According to isotropic Eliashberg theory in PBEsol, PtTl2 (I4/mcm) has a superconducting transition temperature from isotropic Eliashberg theory of 1.1 K. As measured, it has a superconducting temperature of 1.58 K (C16).

According to r²SCAN+D4, MoOCl4 (I4) has a mean atomic volume of 23.7 A^3/atom.

According to r²SCAN, RuIrSb2 (P2_1/m) has a calculated density of 11.91 g/cm³, an energy above the convex hull of competing phases of 96 meV atom⁻¹, a crystal binding energy relative to isolated atoms of 4.86 eV atom⁻¹ and a DOS at the Fermi level of 0.20 per eV per atom.

According to an independent-particle absorption spectrum (r²SCAN+rVV10, shifted to HSE06's gap), K3BaVS5 (P63mc) has an ε_∞ (IPA) of 5.40, a long-wavelength birefringence in the independent-particle approximation of 0.080, an independent-particle refractive index in the long-wavelength limit of 2.32, a variation of the optical absorption onset with polarisation of 0.21 eV and a computed blueshift of the optical absorption onset from the electronic band gap of 0.27 eV.

At the GGA-PBEsol level, YNi (Cmcm) shows a ρ(300 K) of 19.8 μΩ cm.

At the HSE level, La2ReO5 (I4/m) shows a computed electronic band gap of 2.13 eV.

According to r²SCAN+D4, AcAsS (Pnma) has a net magnetic moment μ of 0.00 μB per atom.

At the PBEsol, Reuss's bound at 300 K level, PrThB4C4 (P4/m) shows a bulk modulus in the Reuss approximation at 300 K calculated with the PBEsol functional of 173 GPa.

At the GGA-PBEsol level, HfGe (Cmcm) shows an E_form of -0.71 eV atom⁻¹.

According to r²SCAN, L12 Cu3Al has an E_form of -0.19 eV atom⁻¹. Experiment gives Cu3Al (phase not stated) a formation enthalpy of -16.8 kcal/mol, or -0.182 eV/atom (298 K).

At the r²SCAN level, beta-NaGaO2 shows a static k value of 6.2.

According to HSE, chalcopyrite ZnSiAs2 has a computed electronic band gap of 1.77 eV. When it is measured, the band gap is 1.74 eV (chalcopyrite, 300 K).

At the r²SCAN level, WOBr3 (P21/c) shows a static k value of 13.4.

At the r²SCAN+rVV10 level, PtAu2Te6 (P-31m) shows a ħω_p (largest principal component) of 6.25 eV and an in-plane averaged ω_p of 5.33 eV.

At the GGA-PBEsol level, Ti3ZnC (Pm-3m) (wavelength: 633, thickness: 10) shows a minimum ħω_p over polarizations of 3.41 eV, an ω_p,mid/ω_p,max (principal values) of 1, a R at 633 nm of 50 %, a −Re(ε)/Im(ε) at a wavelength of 633 nm of 0.00, a L* value of 81 and an a* (+ red, − green) of -7.

According to the learned potential PET-MAD, at its own relaxed structure and not DFT's, Mo2CP (P6_3/mmc) has an equilibrium volume predicted by a machine-learned interatomic potential of 12.59 A^3/atom, a MLIP formation energy (MLIP-relaxed structures) of -0.239 eV atom⁻¹ and a MLIP energy above competing phases (MLIP-relaxed structures) of 182 meV atom⁻¹.